Computed values

Task: estimate the r2SCAN on HSE06 geometries result for Hg on Ga's site in wurtzite GaN (space group P63mc) (charge +1, spin 1, about Cs symmetry, nucleus: Ga with 4 N at 1.93 to 1.95 Å, 1.95 Å from the atom with the most spin, mean of 3 alike) (remark: the isotropic part lacks core polarization; in a test radical the isotropic part was over 25% off the all-electron value).
Answer: A_iso(⁶⁹Ga) -40.0 MHz and ⁶⁹Ga anisotropic hyperfine parameter b (A∥ = a + 2b) 0.67 MHz

Q: What does r2SCAN on HSE06 geometries give for the beryllium-lithium pair (BeGa–LiGa) in beta-Ga2O3 (charge -2, spin 1/2, on the Ga site with 4 O at a mean 1.84 Å and the Ga site with 6 O at a mean 2.00 Å, about C1 symmetry, nucleus: Ga with 4 O at 1.82 to 1.88 Å, 1.88 Å from the atom with the most spin) (remark: the isotropic part lacks core polarization; in a test radical the isotropic part was over 25% off the all-electron value)?
A: The A_iso(⁶⁹Ga) is -98.1 MHz and the ⁶⁹Ga anisotropic hyperfine parameter b (A∥ = a + 2b) is 1.75 MHz.